DFT results

DFT-PBEsol predicts that HfSnGe2O8 in Cmm2 has a volume of 10.8 Å³ per atom.
PBE+U predicts that Ba2SrTi3O9 in Pmm2 has a calculated smallest direct gap of 2.769 eV.